Computed values

We ran r²SCAN on an O atom (bonded to 3 In and 1 Ga; 2.99 Å from the defect) at interstitial H (charge -1; as H on metal; nearest metals Zn at 1.6 Å, Zn at 1.8 Å, Ga at 2.6 Å, Zn at 2.7 Å and In at 3.2 Å) in amorphous InGaZnO4 (remark: such values missed their lab check; a learned potential made the glass; usually not the lowest form at this charge) and found that its nuclear quadrupole coupling constant C_Q of ¹⁷O is -2.67 MHz and its asymmetry parameter η of the electric field gradient tensor is 0.82.

When PCl3 adsorbed on methylated amorphous SiO2 with 2.8 Si-CH3/nm² and 1.4 OH/nm² (model of SiOCH) (1.45 nm² cell, gas at 10 Pa) is calculated with transition-state theory on rev-vdW-DF2//r2SCAN+rVV10 (remark: not checked against measurements; one patch of a glass that a learned potential made; the slab may have a lower form), the log10 of the equilibrium fractional coverage of the molecular (non-dissociated) precursor state at 250 °C, ignoring its reactions is -8.3.

We ran RPBE on rescaled r2SCAN geometries on a free-standing 0.67 nm thick (110) film of Mo [Im-3m] (3 atomic layers, with 7.1 H atoms/nm² adsorbed in an ordered layer on the top face) (remark: this method missed its lab check on elements' work functions) and found that its WF (avg. of top and bottom faces) is 4.47 eV.

When the reaction CH3NHCHCH2* → CH3NHCCH2* + H* on Rh(111) is calculated with harmonic transition-state theory on RPBE//rev-vdW-DF2, the log10(k_1/s⁻¹), forward step, T = 200 °C is 6.6, the log10(k_1/s⁻¹), forward step, T = 300 °C is 7.7, the log10(k_1/s⁻¹), forward step, T = 400 °C is 8.5, the log10(k_rev/s⁻¹) at 300 °C, per site at unit coverages is 7.7 and the log10 of the reactive sticking coefficient at 300 °C is -5.0.

When perovskite-type SrTiO3 ((111) film at -2% biaxial strain, space group P-1, pseudocubic axes a ≤ b ≤ c) is calculated with PBEsol (remark: not checked against measurements), the unit cell parameter a is 3.848 angstrom, the b-axis lattice constant is 3.859 angstrom, the lattice parameter c is 3.866 angstrom, the formula unit volume V_fu is 57.36 Å3, the avg. ∠M–X–M (X = anion linking MX₆ octahedra) is 169.6 deg and the maximum absolute deviation of the lattice angles α, β, γ from 90° is 1.4 deg.

We ran r2SCAN-D4/SMD//B3LYP-D4 on Si–O cleavage by HF at Si(OH)2-O in the Si(OH)2O(SiH2O) ring (strained-SiO2 cluster model, aqueous) (3 further explicit waters, etchant at 1 mol/L, associative path) (remark: this method missed its lab check; in ωB97M-V/SMD it lies below a neighboring minimum, so is no barrier from that side) and found that its Gibbs free energy of TS2 (Si–O bond cleavage with H transfer) relative to the separated reactants at 25 °C is -34.2 kJ mol⁻¹.

When CH3C(O)NCH2* on Ru(10-15) is calculated with optB88-vdW//rev-vdW-DF2 (remark: the same calculation in rev-vdW-DF2 missed its lab check), the E_ad (negative = bound) is -3.20 eV and the formation energy relative to CH4(g), NH3(g), H2O(g) and H2(g) is 1.62 eV.

When the gas-phase ion-pair formation e⁻ + MoCl3(OtBu) → MoCl2(OtBu)⁺ + Cl⁻ + e⁻ is calculated with PBE0-D3(BJ)//ωB97X-D3(BJ) (remark: not checked against measurements), the 0 K thermochemical limit for the reaction is 7.54 eV.

We ran DD-RSH-CAM on a nickel interstitial (Ni_i) in α-AlF3 [R-3c] (remark: a lower state may be missing; less sure for a partly filled d or f shell; the host's gap may be too wide; this method missed its lab check) and found that its (+2/+1) CTL above the VBM is 9.14 eV, its (+2/+1) CTL below the CBM is 6.38 eV, its (+1/-1) CTL above the VBM is 12.83 eV, its (+1/-1) CTL below the CBM is 2.68 eV, its (-1/-2) CTL above the VBM is 14.62 eV and its (-1/-2) CTL below the CBM is 0.90 eV.

We ran transition-state theory on rev-vdW-DF2//r2SCAN+rVV10 on the reaction C3H9OSi* + H2O → C3H10OSi + OH* at a full inhibitor layer of hexamethyldisilazane (bound by SiMe3(NHSiMe3) + H* → SiC3H9* + SiC3H11N; 2.5 per nm²) on amorphous HfO2 surface with an OH density of 6.7 nm⁻² (1.19 nm² cell, gas at 10 Pa) (remark: r2SCAN+rVV10 missed its lab check on layers' densities and losses; one patch of a glass that a learned potential made) and found that its log10 of the net rate per site in s⁻¹ at 150 °C, ignoring competing reactions is -0.9, its log10 of the net rate per site in s⁻¹ at 250 °C, ignoring competing reactions is -0.7, its log10 of the net rate per site in s⁻¹ at 350 °C, ignoring competing reactions is -0.5 and its log10 of the net rate per site in s⁻¹ at 450 °C, ignoring competing reactions is -0.4.

When the gas-phase dissociation HfCpBr2⁺ → HfBr2⁺ + Cp is calculated with ωB97M-V//ωB97X-D3(BJ) (remark: not checked against measurements), the reaction energy for dissociation at 0 K is 5.48 eV.

We ran HSE06 on r2SCAN geometries on an O atom (neighbours Ga at 1.84 Å (which has 3 O), Zn at 1.90 Å (4 O), In at 2.08 Å (5 O); 2.02 Å from the defect) at an O vacancy holding one H (charge +1; as H on metal; the missing O was bonded to 2 In and 2 Ga; nearest metals Ga at 1.8 Å, Ga at 2.1 Å, In at 2.5 Å, In at 2.5 Å and Zn at 3.2 Å) in amorphous phase of In-Ga-Zn-O with 4:2:3 cation stoichiometry (remark: such values missed their lab check; a learned potential made the glass) and found that its nuclear quadrupole coupling constant C_Q of ¹⁷O is 5.67 MHz and its asymmetry parameter η of the electric field gradient tensor is 0.25.

We ran r2SCAN-D4/SMD//B3LYP-D4 on the aqueous reaction SiF3(OSi(OSiH3)3) + H3PO4 → SiF3(OP(O)(OH)2) + Si(OH)(OSiH3)3 (undissociated molecules at 1 mol/L in pure water, no explicit solvent) (remark: checked against only a few measurements) and found that its Gibbs free energy change for the reaction at 25 °C is 20.1 kJ mol⁻¹.

When Ti(NH2)CpCl2 adsorbed on N/Ti-terminated TiN(100) is calculated with RPBE//rev-vdW-DF2 (remark: the same calculation in rev-vdW-DF2 missed its lab check), the energy of formation from Ti(s), CH4(g), HCl(g), NH3(g) and H2(g) is 2.25 eV.

We ran a collision-limit estimate on PBE0-D3(BJ) on the gas-phase reaction GaHBr2 → GaBr2 + H (remark: not checked against measurements) and found that its upper bound on log10(k∞/s⁻¹) at 200 °C is -16.4, its upper bound on log10(k∞/s⁻¹) at 300 °C is -10.6 and its upper bound on log10(k∞/s⁻¹) at 400 °C is -6.6.

We ran DD-PBE0 on HSE06 geometries on a silicon vacancy neighboring a substitutional sulfur impurity (VSi–SSi) in Si-I (charge +1, spin 1/2, about Cs symmetry, nucleus: Si with 3 Si at 2.34 Å, with the most spin) and found that its ∫(ρ↑ − ρ↓) dV over the atom's Voronoi cell is 0.488 electrons.

When the Ca + Sr system (two neutral atoms in free space) (lowest electronic state found, spin-unrestricted) is calculated with scalar-relativistic r2SCAN (remark: spin-contaminated, so the true ground state's may differ), the number of unpaired electrons (n_α − n_β) at r = 1.2 Å is 0.00, the number of unpaired electrons (n_α − n_β) at r = 3 Å is 0.00, the number of unpaired electrons (n_α − n_β) at r = 3.25 Å is 0.00 and the number of unpaired electrons (n_α − n_β) at r = 3.5 Å is 0.00.

When a cluster of 6 copper atoms on a (0001)-oriented 4H-SiC substrate passivated with one H per uppermost Si atom (lowest form found, unreacted with the surface) is calculated with rev-vdW-DF2 (remark: the same calculation in r2SCAN+rVV10 missed its lab check; rests on an intact structure that is metastable against reacting with the surface; the program warned about an electronic state), the binding energy of one atom to the rest of the adsorbed cluster, relative to an isolated adatom (positive if bound) is 2.36 eV.

When an O atom (in C4O4W; bonded to C; O-C 1.17 Å) of reacted W(CO)6 (split into C4O4W (on Ir and O) and 2 × CO (on Ir)) on Ir(111), with a quarter layer of O in fcc hollows (2×2) (coverage 0.98 per nm²) is calculated with r2SCAN ΔSCF on r2SCAN+rVV10 geometries (remark: its lab check passed, but had no case like this; other products may be lower), the O 1s binding energy (referenced to the Fermi level, calibrated to one measured line) is 530.70 eV.

When a boron interstitial (B_i) in β-N4Si3 is calculated with r2SCAN with HSE06 band edges (remark: a lower state may be missing), the highest stable charge state is 3 e and the lower limit of the stable charge states is -3 e.

When a nitrogen interstitial (N_i) in α-Al2O3 (charge 0, spin 1/2, about C1 symmetry, nucleus: Al with 6 O at 1.72 to 1.98 Å, 2.51 Å from the atom with the most spin) is calculated with HSE06 (remark: the isotropic part lacks core polarization), the a_iso(²⁷Al) is 12.6 MHz and the ²⁷Al dipolar hyperfine coupling b (A_∥ = a_iso + 2b) is 3.09 MHz.